Relaxed structures from a DFT study of these cases:
- an O vacancy with 2 N in place of 2 O beside it near the interface of amorphous SiO2 on amorphous InGaZnO4
- an O vacancy near the interface of amorphous SiO2 on amorphous InGaZnO4

They can include metastable forms and reference structures, such as a clean host or a free molecule. Learned potentials proposed many of the starting structures, and made any amorphous part.

A periodic cell (Ga20In20N2O147Si35Zn20, charge +1, net moment 1 μB), relaxed in HSE06:
244
Lattice="11 0 0 0 11 0 0 0 26.3236" pbc="T T T"
Si 9.308 10.117 0.039
O 4.711 10.36 0.032
O 6.876 4.572 0.066
O 7.618 10.005 0.164
O 9.756 0.593 0.32
O 6.681 1.923 0.394
Zn 8.817 2.171 0.527
O 4.616 3.824 0.544
Zn 0.481 5.849 0.517
O 1.596 7.52 0.526
Ga 6.238 0.179 0.694
O 2.148 2.531 0.694
O 2.083 10.454 0.82
In 5.407 5.845 0.945
O 9.594 6.081 1.016
O 6.745 7.443 1.059
O 10.024 9.109 1.12
Zn 2.997 3.914 1.949
In 8.693 7.649 1.877
Ga 0.94 8.821 1.87
O 9.043 3.287 2.086
In 1.881 1.067 2.177
O 1.067 4.798 2.151
O 5.999 10.842 2.465
O 4.294 5.488 2.681
Zn 4.561 9.48 2.728
Ga 10.666 3.698 2.789
O 2.682 8.547 2.861
O 10.942 7.604 3.086
O 0.699 10.335 3.142
O 5.934 2.92 3.168
O 0.423 2.101 3.272
O 3.462 0.016 3.376
O 3.097 2.58 3.425
Zn 7.811 2.634 3.38
O 8.135 8.633 3.607
Zn 3.641 7.067 3.749
Ga 5.53 4.588 3.806
Zn 0.79 5.998 3.807
Zn 7.411 10.403 3.783
O 6.974 5.721 3.888
In 4.989 1.294 4.036
O 8.501 0.982 4.154
Ga 2.192 9.934 4.174
O 5.09 8.32 4.288
O 10.301 4.664 4.391
In 10.578 0.716 4.578
Zn 6.818 7.516 4.788
In 9.912 8.28 4.772
O 2.357 6.243 4.948
Ga 2.459 2.247 5.142
In 8.378 5.06 5.344
O 6.202 10.996 5.25
O 1.618 0.613 5.446
O 7.28 3.307 5.516
O 4.724 4.658 5.454
O 2.503 9.127 5.746
O 10.087 10.049 5.711
O 8.547 7.059 5.823
O 4.108 1.851 5.92
Zn 5.08 9.459 5.973
O 1.756 3.66 6.112
O 0.142 7.194 6.131
O 10.093 1.982 6.218
Zn 10.812 3.796 6.175
In 7.886 1.363 6.25
Ga 3.076 5.005 6.273
Ga 1.884 7.577 6.458
Ga 5.605 3.64 6.765
O 6.187 8.082 6.973
O 9.456 4.893 7.248
In 1.976 10.599 7.326
O 3.055 6.503 7.416
O 6.12 1.977 7.475
Ga 9.938 6.754 7.485
O 4.173 10.226 7.546
Zn 9.822 10.085 7.604
Ga 4.511 1.057 7.692
O 6.535 4.984 7.723
O 3.872 3.996 7.792
O 7.856 10.763 7.778
Ga 7.437 8.91 8.034
Zn 5.344 6.621 8.058
Zn 10.46 1.863 8.211
O 9.182 8.3 8.229
O 8.561 2.288 8.304
O 1.531 8.753 8.255
O 2.742 1.335 8.411
O 0.208 0.083 8.494
Ga 2.462 3.15 8.6
Ga 7.918 4.031 8.607
O 0.293 6.318 8.801
O 0.626 3.392 8.862
Ga 7.072 1.223 9.149
In 2.231 7.108 9.382
O 5.21 0.715 9.504
O 4.376 7.616 9.493
Ga 10.723 4.833 9.662
In 4.803 9.662 9.688
O 6.793 8.97 9.753
O 6.819 3.058 9.893
O 8.869 5.027 9.871
Zn 0.551 9.538 9.908
O 3.239 3.168 10.366
Zn 5.125 3.78 10.413
O 6.022 5.604 10.686
O 7.691 0.519 10.777
O 3.033 5.83 10.81
O 3.177 10.197 10.948
In 3.006 1.197 10.984
O 1.396 8.193 11.117
O 10.184 10.314 11.067
Ga 7.785 5.782 11.22
Ga 4.625 6.646 11.211
In 8.169 9.527 11.226
O 9.599 2.514 11.382
O 0.29 5.044 11.432
Ga 10.534 0.996 11.643
Zn 2.155 4.305 11.572
O 8.534 7.388 11.674
In 7.577 2.329 11.806
O 1.155 1.784 11.87
O 4.892 8.214 12.143
O 5.534 2.828 12.214
Zn 9.926 4.062 12.522
In 0.461 6.981 12.473
O 7.838 4.486 12.597
In 2.947 9.041 12.738
O 3.337 1.72 13.028
O 5.447 0.267 13.078
O 4.578 5.693 13.206
Si 4.91 1.736 13.35
O 7.454 9.395 13.292
O 10.427 8.71 13.422
O 2.278 4.413 13.547
O 2.313 7.055 13.536
Zn 8.786 7.706 13.626
O 10.414 0.605 13.701
Ga 5.949 8.36 13.653
In 6.033 4.278 13.844
O 10.17 5.98 13.768
O 1.576 10.143 13.808
N 8.094 1.625 13.921
In 1.629 2.432 13.996
Si 3.149 5.728 14.015
Zn 6.96 0.069 14.227
Si 0.033 10.018 14.152
N 10.411 3.359 14.374
O 7.157 7.141 14.543
Si 9.652 1.853 14.629
O 4.439 8.95 14.578
O 5.375 2.474 14.682
Si 10.178 4.981 15.062
O 3.443 5.724 15.602
O 6.274 4.977 15.696
O 10.448 9.934 15.671
O 2.052 1.775 15.835
O 8.818 5.428 15.833
Si 7.338 6.117 15.853
O 5.685 10.687 16.048
O 0.397 5.29 16.055
Si 4.424 9.62 16.06
O 9.843 1.405 16.165
O 3.054 10.359 16.419
O 8.037 10.693 16.657
Si 9.643 10.879 16.709
Si 2.601 0.837 16.993
O 4.414 3.719 17.069
Si 3.723 5.158 17.098
O 4.844 8.51 17.128
O 7.063 6.994 17.184
Si 6.632 0.218 17.291
O 6.431 1.812 17.413
Si 0.71 5.37 17.633
O 3.916 1.334 17.805
O 2.272 5.01 17.814
Si 5.02 2.501 17.902
Si 5.672 7.378 17.933
O 4.661 6.128 17.997
O 1.474 0.684 18.138
O 0.463 6.88 18.183
O 10.137 10.599 18.196
O 10.729 4.373 18.437
O 6.379 10.536 18.712
Si 0.151 0.565 19.023
O 10.307 1.925 19.201
O 5.299 2.984 19.419
O 6.095 8.01 19.365
O 2.517 7.987 19.463
Si 1.052 7.307 19.623
Si 10.468 3.431 19.726
Si 5.906 9.545 19.897
O 4.329 9.732 20.189
O 0.113 8.365 20.402
O 3.184 4.125 20.499
O 1.217 5.974 20.51
O 0.495 10.962 20.462
O 9.168 3.902 20.579
O 0.748 3.436 20.7
Si 4.737 3.774 20.693
Si 3.309 8.618 20.733
O 5.471 5.205 20.902
Si 1.777 4.591 21.104
Si 0.66 9.607 21.306
O 6.677 9.876 21.255
O 4.04 7.427 21.542
O 2.212 9.331 21.677
O 4.94 2.891 22.025
Si 5.07 6.293 22.03
Si 8.825 3.93 22.164
O 6.445 6.997 22.438
O 7.527 3.032 22.478
O 1.885 4.801 22.693
O 8.546 5.433 22.717
O 10.867 9.745 22.682
O 8.89 8.044 22.774
Si 6.792 10.391 22.798
O 6.119 0.838 23.015
Si 6.124 2.437 23.021
O 10.142 3.442 22.962
O 8.388 10.615 23.018
Si 7.882 6.845 23.122
O 4.382 5.502 23.29
Si 9.449 9.456 23.354
O 6.167 9.359 23.844
Si 2.928 5.06 23.883
O 5.803 2.985 24.513
Si 10.532 3.492 24.532
O 2.95 3.679 24.74
O 7.651 6.834 24.74
O 0.688 2.402 24.811
O 2.426 6.338 24.759
O 9.656 9.408 24.947
O 2.909 0.922 25.097
O 10.863 4.978 25.134
O 2.821 9.101 25.071
O 9.095 3.233 25.278
Si 2.201 2.38 25.4
In 6.281 8.415 25.594
In 8.699 5.284 25.717
Si 2.792 7.598 25.713
Si 3.123 10.496 25.884
Si 5.931 3.262 26.1
O 4.352 7.333 26.189

A periodic cell (Ga20In20N2O147Si35Zn20), relaxed in HSE06:
244
Lattice="11 0 0 0 11 0 0 0 26.3236" pbc="T T T"
O 6.86 4.573 0.034
Si 9.297 10.117 0.028
O 4.72 10.364 0.012
O 7.608 10.005 0.156
O 9.742 0.595 0.294
O 6.676 1.923 0.397
Zn 8.806 2.171 0.545
O 4.612 3.819 0.541
Zn 0.467 5.851 0.536
O 1.579 7.53 0.528
Ga 6.235 0.18 0.705
O 2.142 2.549 0.702
O 2.093 10.484 0.825
In 5.397 5.84 0.945
O 9.577 6.087 1.014
O 6.738 7.437 1.053
O 10.012 9.113 1.109
In 8.686 7.654 1.888
Ga 0.916 8.818 1.891
Zn 2.966 3.932 1.971
O 9.002 3.289 2.095
In 1.866 1.082 2.191
O 1.032 4.801 2.164
O 5.994 10.837 2.472
O 4.27 5.487 2.671
Ga 10.627 3.702 2.803
Zn 4.556 9.48 2.754
O 2.665 8.556 2.853
O 10.895 7.612 3.088
O 0.682 10.34 3.143
O 5.907 2.916 3.167
O 0.371 2.091 3.253
O 3.46 0.02 3.384
O 3.07 2.578 3.421
Zn 7.785 2.634 3.409
O 8.107 8.643 3.603
Ga 5.497 4.583 3.814
Zn 0.73 6.002 3.842
Zn 3.61 7.07 3.752
Zn 7.396 10.412 3.813
O 6.95 5.702 3.89
In 4.979 1.296 4.059
O 8.477 0.99 4.188
Ga 2.178 9.945 4.169
O 5.071 8.311 4.298
O 10.242 4.665 4.389
In 10.557 0.735 4.615
Zn 6.792 7.504 4.79
In 9.868 8.295 4.79
O 2.316 6.272 4.927
Ga 2.459 2.274 5.156
O 6.176 10.989 5.273
O 1.612 0.641 5.438
In 8.32 5.04 5.387
O 7.208 3.278 5.544
O 4.688 4.679 5.451
O 2.489 9.144 5.735
O 10.061 10.061 5.739
O 8.495 7.058 5.81
O 4.121 1.901 5.934
O 1.71 3.703 6.03
Zn 5.057 9.444 6.004
O 0.101 7.205 6.121
O 10.051 1.997 6.247
Zn 10.784 3.81 6.193
In 7.858 1.366 6.309
Ga 3.025 5.035 6.254
Ga 1.833 7.622 6.485
Ga 5.517 3.612 6.78
O 6.149 8.079 7.017
O 9.44 4.9 7.229
In 1.958 10.623 7.318
O 2.988 6.511 7.399
Ga 9.902 6.75 7.487
O 6.068 1.961 7.565
O 4.137 10.243 7.551
O 6.486 4.949 7.739
Zn 9.819 10.058 7.657
Ga 4.474 1.053 7.753
O 3.811 4.025 7.758
O 7.82 10.764 7.829
Zn 5.35 6.584 8.123
Ga 7.389 8.912 8.085
O 9.134 8.291 8.227
O 1.524 8.745 8.215
Zn 10.422 1.885 8.251
O 8.506 2.296 8.348
O 2.722 1.387 8.399
O 0.207 0.112 8.46
Ga 2.475 3.199 8.676
Ga 7.81 4.008 8.699
O 0.244 6.301 8.78
O 0.624 3.406 8.861
Ga 7.015 1.199 9.219
In 2.173 7.071 9.359
O 4.345 7.592 9.477
O 5.125 0.652 9.612
Ga 10.666 4.821 9.653
In 4.701 9.608 9.738
O 6.786 8.962 9.822
O 8.812 5.061 9.859
O 6.746 3.034 9.978
Zn 0.787 9.691 9.962
O 3.274 3.183 10.422
Zn 5.149 3.859 10.713
O 3.048 5.803 10.708
O 2.746 10.221 10.705
O 7.665 0.485 10.823
O 6.031 5.699 10.758
In 2.982 1.208 10.964
O 10.244 10.342 11.007
O 1.252 8.081 11.101
In 8.289 9.496 11.196
O 9.645 2.492 11.274
Ga 7.791 5.765 11.324
Ga 4.573 6.706 11.308
O 0.259 5.045 11.405
Zn 2.14 4.38 11.586
Ga 10.57 1.001 11.662
In 7.65 2.313 11.834
O 8.636 7.352 11.79
O 1.173 1.816 11.916
O 4.604 8.625 11.869
O 5.625 2.821 12.403
Zn 9.987 3.998 12.514
In 0.141 6.973 12.457
O 7.983 4.404 12.566
In 2.585 8.914 12.611
O 3.379 1.566 13.024
O 4.43 6.102 13.082
O 5.592 0.296 13.177
Ga 5.545 9.429 13.22
O 7.382 9.457 13.256
Si 4.908 1.759 13.443
O 10.292 8.774 13.355
O 2.406 4.396 13.519
O 2.036 7.039 13.564
O 10.294 0.565 13.659
O 10.102 5.849 13.827
Zn 8.575 7.827 13.755
O 1.486 10.164 13.773
In 1.693 2.446 14.004
Si 3.112 5.838 13.958
N 8.046 1.948 14.064
Si 10.946 10.027 14.12
Zn 7.252 0.204 14.34
N 10.582 3.272 14.334
In 6.783 3.686 14.403
O 4.282 9.117 14.505
Si 9.645 1.872 14.598
O 5.219 2.373 14.865
Si 10.197 4.836 15.076
O 6.411 5.476 15.14
O 8.189 7.49 15.495
O 3.414 5.766 15.559
O 10.44 9.923 15.662
O 2.092 1.597 15.779
O 8.776 4.876 15.898
Si 7.61 6.112 15.998
O 5.655 10.719 16.048
O 9.893 1.4 16.133
O 0.378 5.265 16.067
Si 4.468 9.57 16.05
O 8.022 10.762 16.566
O 3.143 10.252 16.658
Si 9.646 10.889 16.675
O 5.129 8.381 16.903
Si 2.628 0.779 17.022
O 4.624 3.864 17.02
Si 3.697 5.186 17.039
Si 6.618 0.235 17.263
O 6.439 1.834 17.411
O 7.012 6.425 17.493
Si 0.731 5.318 17.625
O 2.27 4.838 17.745
O 3.883 1.463 17.796
Si 5.039 2.569 17.871
Si 5.69 7.246 17.924
O 4.445 6.224 18.028
O 1.474 0.675 18.157
O 0.563 6.844 18.163
O 10.099 10.614 18.178
O 10.723 4.387 18.472
O 6.41 10.537 18.685
Si 0.129 0.562 19.008
O 10.3 1.929 19.2
O 6.061 8.008 19.319
O 5.308 3.02 19.403
O 2.546 8.007 19.465
Si 1.101 7.295 19.609
Si 10.455 3.428 19.739
Si 5.915 9.535 19.855
O 4.345 9.765 20.169
O 0.139 8.34 20.383
O 3.167 4.074 20.511
O 1.266 5.971 20.508
O 0.439 10.949 20.453
O 9.154 3.891 20.596
O 0.725 3.436 20.727
Si 4.732 3.782 20.683
Si 3.325 8.656 20.727
O 5.425 5.233 20.888
Si 1.775 4.576 21.113
O 6.687 9.845 21.224
Si 0.656 9.597 21.286
O 4.049 7.48 21.567
O 2.217 9.376 21.654
O 4.959 2.901 22.013
Si 5.056 6.315 22.029
Si 8.825 3.92 22.181
O 6.449 6.985 22.43
O 7.536 3.014 22.502
O 1.878 4.802 22.7
O 8.54 5.419 22.741
O 10.872 9.712 22.672
O 8.891 8.028 22.766
Si 6.795 10.371 22.765
O 6.116 0.819 22.973
Si 6.123 2.419 23.015
O 10.143 3.437 22.977
O 8.393 10.602 22.984
Si 7.878 6.839 23.126
O 4.37 5.521 23.29
Si 9.449 9.443 23.34
O 6.179 9.347 23.824
Si 2.918 5.077 23.888
O 5.787 2.947 24.511
Si 10.533 3.495 24.547
O 2.947 3.7 24.749
O 7.644 6.841 24.742
O 0.694 2.408 24.818
O 2.413 6.36 24.754
O 9.644 9.408 24.933
O 2.921 0.943 25.101
O 10.863 4.984 25.142
O 2.812 9.117 25.081
O 9.099 3.235 25.295
Si 2.205 2.397 25.411
In 6.268 8.423 25.593
In 8.69 5.287 25.716
Si 2.779 7.613 25.721
Si 3.125 10.514 25.89
Si 5.921 3.254 26.093
O 4.338 7.338 26.192

A periodic cell (Ga20In20N2O147Si35Zn20), relaxed in HSE06:
244
Lattice="11 0 0 0 11 0 0 0 26.3236" pbc="T T T"
O 6.858 4.555 0.039
Si 9.297 10.101 0.029
O 7.606 9.987 0.149
O 4.675 10.355 0.075
O 9.737 0.58 0.299
O 6.665 1.903 0.367
Zn 8.794 2.15 0.536
O 4.603 3.805 0.528
Zn 0.482 5.835 0.53
O 1.585 7.508 0.527
Ga 6.224 0.164 0.691
O 2.13 2.522 0.693
O 2.033 10.452 0.809
In 5.403 5.819 0.953
O 9.597 6.056 1.038
O 6.767 7.398 1.056
O 10.011 9.096 1.107
In 8.71 7.629 1.909
Ga 0.919 8.82 1.869
Zn 2.963 3.917 1.957
O 8.999 3.28 2.079
In 1.849 1.066 2.181
O 1.043 4.786 2.155
O 6.002 10.842 2.462
O 4.267 5.475 2.664
Zn 4.553 9.482 2.71
Ga 10.625 3.698 2.784
O 2.661 8.552 2.832
O 5.91 2.915 3.144
O 10.896 7.606 3.075
O 0.675 10.332 3.141
O 0.367 2.088 3.243
O 3.453 0.017 3.346
O 3.07 2.571 3.408
Zn 7.785 2.622 3.397
O 8.112 8.638 3.604
Zn 3.615 7.071 3.732
Ga 5.505 4.579 3.8
Zn 0.734 5.997 3.831
Zn 7.388 10.402 3.803
O 6.951 5.709 3.877
In 4.972 1.294 4.03
Ga 2.183 9.937 4.148
O 8.477 0.977 4.175
O 5.073 8.315 4.255
O 10.245 4.661 4.37
In 10.559 0.728 4.602
Zn 6.788 7.508 4.798
In 9.88 8.295 4.78
O 2.324 6.269 4.908
Ga 2.458 2.275 5.141
O 6.16 10.991 5.25
O 1.619 0.638 5.419
O 4.691 4.676 5.431
In 8.325 5.039 5.362
O 7.21 3.277 5.521
O 2.522 9.139 5.711
O 10.097 10.052 5.73
O 8.512 7.053 5.799
O 4.121 1.903 5.913
O 1.715 3.703 6.024
Zn 5.027 9.45 5.966
O 0.118 7.193 6.097
O 10.051 1.995 6.226
Zn 10.787 3.805 6.177
Ga 3.032 5.038 6.23
In 7.854 1.36 6.285
Ga 1.846 7.626 6.472
Ga 5.521 3.617 6.759
O 6.144 8.074 6.948
O 9.439 4.894 7.202
In 1.954 10.62 7.293
O 3.028 6.521 7.374
O 6.064 1.962 7.542
Ga 9.908 6.746 7.46
O 4.135 10.251 7.532
Zn 9.811 10.055 7.64
Ga 4.462 1.062 7.725
O 3.816 4.028 7.738
O 6.479 4.961 7.712
O 7.828 10.755 7.775
Ga 7.382 8.907 8.025
Zn 5.308 6.605 8.073
Zn 10.411 1.874 8.226
O 9.129 8.282 8.201
O 1.525 8.738 8.174
O 8.497 2.299 8.32
O 0.206 0.107 8.436
O 2.708 1.395 8.372
Ga 2.461 3.21 8.633
Ga 7.815 4.019 8.657
O 0.269 6.288 8.738
O 0.611 3.395 8.823
Ga 6.992 1.237 9.189
In 2.183 7.079 9.342
O 4.341 7.625 9.454
O 5.101 0.68 9.593
Ga 10.678 4.817 9.621
In 4.691 9.635 9.719
O 8.829 5.058 9.808
O 6.773 8.968 9.755
Zn 0.773 9.703 9.93
O 6.736 3.068 9.951
O 3.252 3.206 10.381
Zn 5.131 3.937 10.622
O 3.098 5.814 10.677
O 6.058 5.767 10.733
O 2.705 10.244 10.659
O 7.652 0.511 10.764
In 2.926 1.232 10.897
O 10.227 10.351 10.97
O 1.231 8.084 11.055
In 8.28 9.505 11.121
O 9.621 2.498 11.291
Ga 7.833 5.797 11.255
Ga 4.593 6.763 11.3
O 0.27 5.039 11.369
Zn 2.156 4.424 11.567
Ga 10.536 0.997 11.661
O 8.8 7.306 11.712
In 7.628 2.304 11.818
O 1.143 1.803 11.902
O 4.551 8.683 11.859
O 5.603 2.952 12.362
In 0.046 6.998 12.378
Zn 10 4.01 12.51
O 7.987 4.441 12.51
In 2.535 8.933 12.569
O 3.361 1.636 12.961
O 7.347 9.293 12.999
O 5.623 0.393 13.118
O 4.435 6.123 13.063
Ga 5.587 9.518 13.154
Si 4.884 1.845 13.33
O 10.283 8.792 13.334
O 2.416 4.413 13.501
O 2.022 7.057 13.516
O 10.248 0.574 13.653
Zn 8.529 7.902 13.712
O 10.146 5.809 13.802
O 1.462 10.19 13.758
Si 3.101 5.87 13.924
In 1.657 2.466 13.974
N 8.016 2.062 14.075
Si 10.916 10.04 14.109
N 10.579 3.252 14.344
In 6.795 3.87 14.26
O 4.393 9.24 14.513
Si 9.608 1.869 14.599
Zn 6.746 0.829 14.781
O 5.301 2.365 14.791
Si 10.217 4.831 15.072
O 6.428 5.582 15.149
O 3.425 5.797 15.526
O 8.286 7.521 15.476
O 10.417 9.92 15.649
O 2.167 1.639 15.739
O 8.791 4.905 15.89
Si 7.665 6.171 15.997
O 9.834 1.375 16.132
O 0.405 5.243 16.067
Si 4.54 9.632 16.061
O 5.746 10.797 16.157
O 3.214 10.315 16.663
Si 9.684 10.867 16.721
O 5.195 8.451 16.92
O 8.08 10.713 16.879
Si 2.7 0.85 16.999
O 4.704 3.914 16.973
Si 3.742 5.223 17
Si 6.681 0.259 17.451
O 6.522 1.875 17.459
O 7.071 6.496 17.496
Si 0.775 5.297 17.619
O 3.971 1.526 17.75
O 2.328 4.853 17.724
Si 5.107 2.639 17.861
Si 5.733 7.29 17.924
O 4.487 6.268 17.986
O 1.583 0.804 18.167
O 0.573 6.816 18.172
O 10.305 10.577 18.162
O 10.793 4.336 18.468
O 6.301 10.622 18.848
Si 0.253 0.573 19.012
O 10.342 1.887 19.229
O 6.06 8.033 19.342
O 5.335 3.093 19.392
O 2.535 7.968 19.516
Si 1.073 7.279 19.627
Si 10.501 3.396 19.744
Si 5.869 9.524 19.953
O 4.303 9.723 20.285
O 0.111 8.349 20.373
O 0.6 10.941 20.44
O 3.191 4.153 20.504
O 1.203 5.962 20.543
O 9.186 3.865 20.577
O 0.767 3.409 20.741
Si 4.746 3.815 20.688
Si 3.292 8.59 20.804
O 5.481 5.236 20.936
Si 1.781 4.583 21.126
Si 0.654 9.585 21.291
O 6.669 9.798 21.307
O 4.03 7.414 21.622
O 2.175 9.266 21.747
O 4.946 2.892 21.992
Si 5.073 6.29 22.088
Si 8.826 3.913 22.155
O 7.528 3.012 22.473
O 6.44 7.004 22.499
O 10.814 9.777 22.632
O 1.897 4.794 22.712
O 8.539 5.424 22.677
O 8.886 8.039 22.767
Si 6.756 10.37 22.829
O 6.086 0.825 22.982
Si 6.115 2.425 23.001
O 10.134 3.435 22.97
Si 7.899 6.829 23.129
O 8.348 10.607 23.063
O 4.399 5.472 23.335
Si 9.43 9.455 23.351
Si 2.933 5.04 23.908
O 6.114 9.371 23.895
O 5.788 2.965 24.492
Si 10.524 3.477 24.54
O 2.944 3.652 24.745
O 7.695 6.816 24.748
O 0.679 2.383 24.805
O 2.431 6.319 24.778
O 9.667 9.395 24.938
O 2.897 0.904 25.097
O 10.86 4.96 25.143
O 2.816 9.085 25.083
O 9.089 3.215 25.285
Si 2.188 2.36 25.404
In 6.299 8.375 25.608
Si 2.792 7.585 25.729
In 8.698 5.258 25.752
Si 3.099 10.483 25.899
Si 5.913 3.243 26.081
O 4.353 7.321 26.203

A periodic cell (Ga20In20N2O147Si35Zn20, charge -1, net moment 1 μB), relaxed in HSE06:
244
Lattice="11 0 0 0 11 0 0 0 26.3236" pbc="T T T"
Si 9.306 10.081 0.076
O 7.616 9.982 0.151
O 9.752 0.557 0.352
O 6.715 1.911 0.379
O 4.649 3.782 0.545
O 1.548 7.515 0.515
Zn 8.838 2.153 0.583
Zn 0.444 5.815 0.589
Ga 6.272 0.176 0.702
O 2.175 2.53 0.706
O 2.169 10.498 0.799
In 5.394 5.814 0.922
O 9.539 6.057 0.989
O 6.677 7.449 1.086
O 9.983 9.059 1.162
In 8.634 7.597 1.899
Ga 0.91 8.716 1.941
Zn 2.979 3.895 1.99
In 1.912 1.033 2.187
O 9.019 3.223 2.16
O 1.038 4.747 2.185
O 6.035 10.789 2.452
O 4.296 5.419 2.659
Zn 4.6 9.41 2.732
Ga 10.656 3.626 2.841
O 2.68 8.482 2.838
O 10.926 7.495 3.091
O 0.735 10.272 3.109
O 5.965 2.846 3.151
O 0.41 2.014 3.259
O 3.506 10.947 3.346
O 3.117 2.517 3.413
Zn 7.836 2.528 3.494
Zn 3.641 7.008 3.74
O 8.142 8.557 3.652
Ga 5.532 4.51 3.79
Zn 7.397 10.314 3.832
O 6.983 5.631 3.908
Zn 0.763 5.91 3.923
In 5.019 1.227 4.026
O 8.54 0.845 4.219
O 5.111 8.229 4.234
Ga 2.224 9.885 4.161
O 10.277 4.571 4.433
In 10.626 0.629 4.619
Zn 6.809 7.415 4.848
In 9.926 8.176 4.8
O 2.387 6.19 4.933
Ga 2.535 2.214 5.161
O 6.145 10.893 5.238
O 1.721 0.562 5.393
O 4.729 4.582 5.43
In 8.339 4.952 5.402
O 7.281 3.145 5.53
O 2.618 9.049 5.705
O 10.451 9.879 5.717
O 8.569 6.962 5.83
O 4.219 1.872 5.92
O 1.757 3.64 6.002
Zn 5.029 9.351 5.96
O 0.196 7.045 6.109
Zn 10.832 3.683 6.227
In 7.935 1.255 6.341
O 10.123 1.874 6.26
Ga 3.083 4.953 6.26
Ga 1.918 7.548 6.501
Ga 5.532 3.498 6.764
O 6.177 7.938 6.885
O 9.46 4.782 7.241
In 2.015 10.52 7.279
O 3.139 6.447 7.388
Ga 10.012 6.62 7.502
O 8.056 10.508 7.501
O 6.114 1.841 7.59
O 6.537 4.874 7.639
Zn 9.963 9.886 7.608
O 4.214 10.141 7.569
Ga 4.508 0.946 7.735
O 3.848 3.927 7.761
Ga 7.476 8.772 7.892
Zn 5.296 6.514 8.058
O 9.21 8.134 8.228
O 1.606 8.624 8.174
O 2.764 1.297 8.288
Zn 10.449 1.727 8.288
O 8.53 2.211 8.344
O 0.304 10.993 8.418
Ga 7.915 3.996 8.593
Ga 2.523 3.068 8.693
O 0.376 6.143 8.747
O 0.664 3.269 8.832
Ga 6.919 1.357 9.315
In 2.264 6.992 9.393
O 4.411 7.548 9.498
O 6.86 8.962 9.62
O 5.106 0.628 9.661
Ga 10.759 4.689 9.661
O 8.913 4.95 9.834
In 4.795 9.539 9.8
O 6.796 3.142 9.946
Zn 0.943 9.645 9.986
O 3.304 3.058 10.433
O 7.754 0.557 10.73
O 3.2 5.677 10.671
O 6.119 5.689 10.75
O 2.868 10.133 10.748
Zn 5.174 3.86 10.782
In 8.404 9.509 10.887
O 10.331 10.283 10.855
In 3.208 1.104 11.084
O 1.357 8.014 11.101
Ga 7.891 5.709 11.262
O 9.815 2.438 11.436
O 0.362 4.935 11.379
Ga 4.665 6.664 11.36
Zn 2.221 4.309 11.576
O 8.863 7.221 11.667
Ga 10.617 0.836 11.832
In 7.759 2.402 11.822
O 1.298 1.575 12.016
O 4.747 8.521 11.987
O 5.645 2.446 12.187
In 0.178 6.864 12.391
O 7.981 4.42 12.585
Zn 10.099 3.924 12.652
In 2.696 8.856 12.733
O 7.599 9.471 12.806
O 4.49 5.853 13.06
O 3.571 1.259 13.17
O 10.051 0.056 13.445
O 5.855 0.122 13.482
Si 5.132 1.585 13.493
O 2.423 4.22 13.504
O 2.116 6.89 13.462
Zn 8.495 7.861 13.54
Ga 5.744 9.208 13.462
O 10.374 8.378 13.619
Zn 7.9 0.132 13.713
O 10.329 5.501 13.756
O 1.419 10.034 13.814
Si 3.135 5.672 13.906
N 8.183 1.978 13.986
In 1.853 2.189 13.98
Si 10.873 9.822 14.14
O 6.653 7.848 14.426
O 4.116 9.218 14.506
In 6.968 3.757 14.582
O 5.348 2.492 14.774
Si 9.421 2.466 15.017
Si 9.74 5.432 15.268
O 8.626 6.655 15.397
O 6.258 5.397 15.473
O 3.373 5.716 15.51
N 8.995 3.973 15.572
Si 6.978 6.786 15.606
O 10.343 9.885 15.699
O 2.053 2.098 15.962
Si 4.108 9.749 16.041
O 9.971 1.438 16.138
O 0.013 5.73 16.207
O 5.452 10.639 16.241
O 2.806 10.608 16.432
O 7.962 10.841 16.549
Si 9.585 10.941 16.642
O 4.438 3.809 17.049
Si 3.599 5.176 17.002
O 6.649 7.442 17.046
Si 2.486 1.062 17.09
O 4.241 8.559 17.118
Si 6.542 0.24 17.245
O 6.34 1.845 17.397
O 2.116 4.974 17.661
Si 0.6 5.532 17.671
Si 4.977 2.584 17.919
Si 5.261 7.561 17.866
O 3.804 1.484 17.952
O 4.443 6.182 17.963
O 1.334 0.933 18.215
O 10.023 10.721 18.173
O 0.577 7.016 18.328
O 10.631 4.557 18.533
O 6.434 10.603 18.732
Si 10.986 0.699 19.032
O 10.133 2.054 19.264
O 5.741 8.129 19.318
O 5.351 3.123 19.406
O 2.604 8.136 19.637
Si 10.367 3.559 19.764
Si 1.169 7.397 19.759
Si 5.861 9.65 19.893
O 4.341 9.996 20.354
O 0.334 0.04 20.458
O 3.118 3.994 20.462
O 0.183 8.405 20.547
O 1.369 6.039 20.596
O 0.656 3.52 20.724
Si 4.702 3.858 20.668
O 9.109 4.06 20.674
O 5.244 5.373 20.864
Si 3.343 8.853 20.89
Si 1.779 4.58 21.114
O 6.734 9.813 21.234
Si 0.632 9.743 21.352
O 4.067 7.685 21.759
O 2.197 9.598 21.751
O 4.985 3.007 22.008
Si 5.02 6.421 22.07
Si 8.828 3.959 22.261
O 6.49 6.961 22.403
O 7.55 3.027 22.538
O 1.927 4.74 22.706
O 10.83 9.854 22.727
O 8.909 8.05 22.806
Si 6.762 10.371 22.769
O 6.08 0.834 22.887
O 8.553 5.421 22.947
Si 6.117 2.432 22.995
O 10.157 3.432 23.004
O 8.341 10.613 23.085
Si 7.874 6.883 23.186
O 4.378 5.586 23.33
Si 9.435 9.477 23.396
O 6.115 9.35 23.812
Si 2.93 5.089 23.903
O 5.776 2.906 24.505
Si 10.568 3.475 24.573
O 2.377 6.376 24.73
O 0.741 2.397 24.816
O 2.977 3.725 24.784
O 7.606 6.918 24.791
O 9.677 9.391 24.979
O 2.985 0.956 25.078
O 2.826 9.113 25.069
O 10.889 4.968 25.157
O 9.141 3.207 25.329
Si 2.252 2.397 25.418
In 8.699 5.288 25.649
In 6.204 8.459 25.617
Si 2.753 7.611 25.715
Si 3.171 10.517 25.862
Si 5.948 3.234 26.078
O 4.306 7.314 26.194
O 6.871 4.573 26.296
O 4.778 10.341 26.285
